Calculated properties

Ti4Ta4CrMo (P-1) was studied in HSE06 hybrid DFT, where its density of states within about 0.2 eV of the Fermi level equals 0.837 states/eV per atom.

Within vdW-DF, HgP2 (P63/mmc) (at a pressure of 8 GPa) (remark: doubtful: it relaxed to a cell whose proportions differ from the given one's by over 8%) is found to have a density of states within about 0.2 eV of the Fermi level of 0.219 states/eV per atom.

Y2CuZnAs2O2 (P-4m2) (+0.8% (110) biaxial strain) was studied in r2SCAN meta-GGA, where its density of states within about 0.2 eV of the Fermi level equals 0.177 states/eV per atom, its energy relative to the unstrained cell equals 1.052 meV/atom and its mean in-plane stress, positive in tension equals 1.211 GPa.

Within HSE06 hybrid DFT, CaYGaSi (Amm2) is found to have a density of states within about 0.2 eV of the Fermi level of 0.448 states/eV per atom.

Within r²SCAN+rVV10, W2TiSe4Te2 (P3m1) (on the lattice of W2CrSe4Te2) is found to have a density of states within about 0.2 eV of the Fermi level of 0.418 states/eV per atom.

YLaRu2Sn2 (P4mm) was studied in mBEEF, where its density of states within about 0.2 eV of the Fermi level equals 0.648 states/eV per atom.

Within r²SCAN+rVV10, PtPdCu6 (P4/mmm) (at the lattice parameters of PtNiCu6) is found to have a density of states within about 0.2 eV of the Fermi level of 0.380 states/eV per atom.

Within r²SCAN+SOC, kotulskite (PdTe) (P63/mmc) (-1.5% axial strain in the [0001] direction) is found to have a density of states within about 0.2 eV of the Fermi level of 0.526 states/eV per atom, a mean Fermi velocity of 5.386 10⁵ m/s, an energy relative to the unstrained cell of 1.564 meV/atom and a uniaxial stress, positive in tension of -1.567 GPa.

AuCd-type MoPt (applied [010]–[001] shear of +1.2%) was studied in r2SCAN meta-GGA, where its density of states within about 0.2 eV of the Fermi level equals 0.659 states/eV per atom, its mean Fermi velocity equals 4.001 10⁵ m/s, its energy relative to the unstrained cell equals 0.931 meV/atom and its shear stress equals 1.613 GPa.

MgCdSn2SbAs3 (Cm) was studied in DFT (PBEsol), where its density of states within about 0.2 eV of the Fermi level equals 0.081 states/eV per atom.

La5TiIn2N2 (I4/mmm) was studied in r²SCAN+SOC (remark: doubtful: the average over energy may be far from the value at the Fermi level itself, and can even change the other way), where its density of states within about 0.2 eV of the Fermi level equals 0.576 states/eV per atom.

Within DFT (PBEsol), Ba2TiS2Se2 (I4/mmm) (on the lattice of Ba2HfS2Se2) is found to have a density of states within about 0.2 eV of the Fermi level of 0.299 states/eV per atom.

Sr2Cu3O5 (Cmmm) was studied in r²SCAN+rVV10, where its density of states within about 0.2 eV of the Fermi level equals 0.308 states/eV per atom.

ReRu2 (P63/mmc) was studied in rSCAN, where its density of states within about 0.2 eV of the Fermi level equals 0.723 states/eV per atom.

CoNiAg (I4mm) was studied in TPSS, where its density of states within about 0.2 eV of the Fermi level equals 0.882 states/eV per atom, its mean Fermi velocity equals 2.709 10⁵ m/s, its spin polarisation near the Fermi level equals -63.57 % and its largest spin moment on one atom equals 1.799 μB.

Mg2NbZn3 (P4/mmm) was studied in AM05, where its density of states within about 0.2 eV of the Fermi level equals 0.410 states/eV per atom.